DFT results

Crystal & Case & Method & Remark & Result \\
\hline
CH3NH2* dissociation to CH2NH2* + H* at the (10-15) surface of ruthenium & - & harmonic transition-state theory on rev-vdW-DF2 & this method missed its lab check on barriers & log10(kf/s⁻¹) at 200 °C 8.4; log10(kf/s⁻¹) at 300 °C 9.0; log10(kf/s⁻¹) at 400 °C 9.4; log10 of the site-normalized backward rate constant in s⁻¹ at unit coverages, 300 °C 4.7; log₁₀ of the surface reaction probability per collision from the gas phase at 300 °C 0.0 \\
reaction MoO2(acac)2* → MoO2(acac)* + acac* on Mo(110) precovered with 9.1 H per nm² & 1.75 nm² cell, acac: acetylacetonate & harmonic transition-state theory on rev-vdW-DF2 & this method missed its lab check on clean surfaces' barriers; the barrier may be too high, as the path starts above the reactants' lowest state; the path may rise further; only an estimate, as no saddle converged; may be too fast, as any rise to the separated fragments isn't counted & log10(kf/s⁻¹) at 200 °C -0.6; log10(kf/s⁻¹) at 300 °C 1.7; log10(kf/s⁻¹) at 400 °C 3.4; log10 of the reactive sticking coefficient at 300 °C, neglecting site blocking by the layer 0.0 \\
Al(CH3)2F* dissociation to Al(CH3)2* + F* at the (211) surface of rhodium & - & harmonic transition-state theory on rev-vdW-DF2 & this method missed its lab check on barriers; the barrier may be far too high, as the path may not begin at the reactant's lowest pose & log10(kf/s⁻¹) at 200 °C -0.7; log10(kf/s⁻¹) at 300 °C 1.7; log10(kf/s⁻¹) at 400 °C 3.4; log10 of the site-normalized backward rate constant in s⁻¹ at unit coverages, 300 °C 8.7; log₁₀ of the surface reaction probability per collision from the gas phase at 300 °C 0.0 \\
the reaction CH2C* → CHC* + H* on Ir(211) & - & harmonic transition-state theory on RPBE//rev-vdW-DF2 & - & log10(kf/s⁻¹) at 200 °C 8.9; log10(kf/s⁻¹) at 300 °C 9.6; log10(kf/s⁻¹) at 400 °C 10.1; log10 of the site-normalized backward rate constant in s⁻¹ at unit coverages, 300 °C 5.1 \\
the reaction Mo(NH2)F3* + H* → Mo(NH2)F2* + HF* on Mo/N-terminated β-Mo2N(001) & - & harmonic transition-state theory on RPBE//rev-vdW-DF2 & - & lg(kf/s⁻¹) at 200 °C, site-normalised, unit coverages -5.2; lg(kf/s⁻¹) at 300 °C, site-normalised, unit coverages -1.8; lg(kf/s⁻¹) at 400 °C, site-normalised, unit coverages 0.5; log10 of the site-normalized backward rate constant in s⁻¹ at unit coverages, 300 °C 11.2 \\